First-principles data

crystal; case; functional; remark; result
a bilayer of GaSe-type GaInS2 (S-Ga-In-S from the bottom) on GaSe in AbbA CbbC stacking; sites lettered from the bottom, anions in capitals, strained to a common lattice; rev-vdW-DF2; not checked against measurements; "absolute VBM position (referenced to the vacuum above) -6.164 eV; E_CBM w.r.t. the vacuum above the top surface -4.961 eV"
AbbA BaC-stacked HfSSe/GaSe heterobilayer with HfSSe on top, ordered Se-Hf-S from the bottom; atomic planes listed from the bottom, A/B/C for anions, layers strained to share one in-plane unit cell; rev-vdW-DF2; not checked against measurements; "absolute VBM position (referenced to the vacuum above) -5.895 eV; E_CBM w.r.t. the vacuum above the top surface -5.132 eV"
bilayer of BiTeI (I-Bi-Te from the bottom) on BiTeI (Te-Bi-I from the bottom) in AbC AbC stacking; sites labeled bottom to top, uppercase for anions and lowercase for cations; HSE06 on r²SCAN+rVV10 geometries; not checked against measurements; "valence band edge Ev relative to the upper vacuum level (at fractional position 0.24 along the line from Γ to K) -5.943 eV; layer-projected weight of the valence band maximum (VBM) on layer 1 from the bottom 50 %; layer-projected weight of the valence band maximum (VBM) on layer 2 from the bottom 50 %; Γ-valley conduction band edge Ec relative to the vacuum level on the upper side -3.959 eV; share of the CBM partial charge density in layer 1 from the bottom 50 %; share of the CBM partial charge density in layer 2 from the bottom 50 %"
a CuInP2S6-type monolayer of CuInP2Se6; at +4% biaxial strain, relaxed from a polar start, dipole pointing up; PBEsol with spin-orbit coupling; not checked against measurements; "E_VBM(K) − E_vac (top side) -5.575 eV; Γ-valley conduction band edge Ec relative to the vacuum level on the upper side -4.855 eV"
bilayer of MoSiGeN4 (N-Si-N-Mo-N-Ge-N from the bottom) on MoSiGeN4 (N-Ge-N-Mo-N-Si-N from the bottom) in AbBcBbA CbBaBbC stacking; sites labeled bottom to top, uppercase for anions and lowercase for cations; rev-vdW-DF2; not checked against measurements; "absolute VBM position (referenced to the vacuum above) -5.919 eV; E_CBM w.r.t. the vacuum above the top surface -4.587 eV"
an SnS-type monolayer of PbSnTe2 (Sn and Te above, Pb and Te below); relaxed from a polar start; HSE06 on r²SCAN+rVV10 geometries; not checked against measurements; VBM relative to the vacuum level above, at 0.83 of the Γ–X line measured from Γ -4.618 eV
4-layer GaS with AbbA BccB CbbC BccB stacking; sites labeled bottom to top, uppercase for anions and lowercase for cations; DFT-LDA; not checked against measurements; "absolute VBM position (referenced to the vacuum above) -5.830 eV; E_CBM w.r.t. the vacuum above the top surface -4.217 eV"
a bilayer of GaSe-type Ga2SSe (S-Ga-Ga-Se from the bottom) on GaS in AbbA BaaB stacking; sites lettered from the bottom, anions in capitals, strained to a common lattice; rev-vdW-DF2 with spin-orbit coupling; not checked against measurements; "valence band edge Ev relative to the upper vacuum level (at fractional position 0.14 along the line from Γ to K) -5.832 eV; layer-projected weight of the valence band maximum (VBM) on layer 1 from the bottom 49 %; layer-projected weight of the valence band maximum (VBM) on layer 2 from the bottom 51 %; Γ-valley conduction band edge Ec relative to the vacuum level on the upper side -3.990 eV; share of the CBM partial charge density in layer 1 from the bottom 70 %; share of the CBM partial charge density in layer 2 from the bottom 30 %"